First-principles data

Formula & Space group & System & Theory & Remark & Formation enthalpy [eV/atom] & measured \\
\hline
HfPdZn$_4$ & #123 & - & DFT (LDA) & doubtful: it includes the strain energy of another functional's geometry & -0.27 & - \\
Ca$_2$Ti$_2$SnO$_8$ & #12 & - & DFT-HSE06 & doubtful: it includes the strain energy of another functional's geometry & -2.93 & - \\
Ba$_3$Zn$_2$Ge$_4$ & #12 & - & DFT-PBEsol & - & -0.56 & - \\
Hf6Te7Se5 & Pm & - & rev-vdW-DF2 & - & -1.02 & - \\
LaTlInBiSe$_4$ & #10 & - & DFT (LDA) & doubtful: it includes the strain energy of another functional's geometry & -0.80 & - \\
RhPdNiAl & #216 & - & DFT-HSE06 & doubtful: it includes the strain energy of another functional's geometry & -0.69 & - \\
V$_3$W$_3$Mo$_2$ & #71 & - & PET-OMAD-S (machine-learned potential) & - & -0.09 & - \\
Y$_7$In$_2$Se$_3$ & #12 & - & mBEEF & doubtful: it includes the strain energy of another functional's geometry & -1.05 & - \\
Ba$_5$Ta$_3$NbO$_{15}$ & #156 & - & DFT-PBEsol & - & -3.13 & - \\
NiCuS4 & C2/c & sheet, 1 layer & TM & doubtful: it includes the strain energy of another functional's geometry & -0.06 & - \\
Mo$_3$B$_4$ & #71 & - & DFT-PBEsol & - & -0.49 & - \\
BaBi$_2$Al$_2$O$_7$ & #155 & - & vdW-DF2 & - & -2.50 & - \\
Ga$_2$B$_3$N$_3$As$_2$ & #8 & - & PET-OMat-S (machine-learned potential) & - & -0.06 & - \\
FeTi$_2$Si$_2$ & #12 & - & DFT-PBEsol & - & -0.79 & - \\
SrO & P42/mnm & - & MACE-MPA-0 (machine-learned potential) & - & -2.74 & SrO (NaCl type, Fm-3m): formation enthalpy = -592 kJ/mol (298 K) \\
ordered EuMg$_2$Si$_{0.5}$Ge$_{1.5}$ & #38 & - & PET-OMat-S (machine-learned potential) & - & -0.46 & - \\
SrAsP$_2$ & #8 & - & DFT-HSE06 & doubtful: it includes the strain energy of another functional's geometry & -0.69 & - \\
Nb$_4$RhPt$_3$ & #123 & - & DFT-r2SCAN & - & -0.64 & - \\
PbBiO$_2$F & #11 & - & DFT (LDA) & doubtful: it includes the strain energy of another functional's geometry & -1.59 & - \\
Zr3SiGe2 & C2/c & - & TPSS & doubtful: it includes the strain energy of another functional's geometry & -0.92 & - \\
Mg$_6$Sb$_2$N & #225 & - & LAK & - & -0.33 & - \\
In$_5$CP$_2$N$_2$ & #12 & - & PET-OMAD-S (machine-learned potential) & - & 0.50 & - \\
PbCdBr$_2$I$_2$ & #12 & 2D slab, 1L nanosheet & rVV10 & - & -0.96 & - \\
GaO & Immm & - & DFT-PBEsol & - & -1.58 & - \\
MgHgZn2TeSe3 & P1 & - & PET-MAD-S 1.6+D3(BJ) (machine-learned potential) & - & -0.77 & - \\
ordered Hf$_{0.5}$Ti$_{0.5}$SiO$_4$ & #71 & - & DFT-PBEsol & - & -2.93 & - \\
TaNi$_4$Ga & #12 & - & PET-OMat-S (machine-learned potential) & - & -0.28 & - \\
Ca$_3$Pd & #62 & - & TM & doubtful: it includes the strain energy of another functional's geometry & -0.31 & - \\
Na$_5$AuBr$_2$Cl$_2$ & #12 & - & DFT-HSE06 & - & -1.46 & - \\
Ba$_2$Au$_5$Ga & #107 & - & MACE-MPA-0 (machine-learned potential) & - & -0.56 & - \\
ordered Sc$_4$Te$_{2.5}$S$_{1.5}$Se & #1 & - & MACE-MPA-0 (machine-learned potential) & - & -1.49 & - \\
Sr2InGaO5 & Ima2 & - & MACE-MPA-0 (machine-learned potential) & - & -2.40 & - \\